Calculated properties

When the orthorhombic dicobalt silicide (110) surface (d$_{slab}$ = 7.3 Å) is calculated with HSE06 hybrid DFT (remark: doubtful: it includes the strain energy of another functional's geometry), the surface energy is 1.5 J/m².